Task: estimate the HSE06 hybrid DFT result for BF4HgIn (C2/m).
Answer: computed minimum direct band gap 1.08 eV, computed fundamental gap including spin–orbit effects 0.93 eV and computed smallest direct gap including spin–orbit coupling (SOC) 1.02 eV

Q: What does r2SCAN+rVV10 give for KSSe3U (P2_1/m)?
A: The computed minimum direct band gap is 0.89 eV and the computed fundamental gap including spin–orbit effects is 0.67 eV.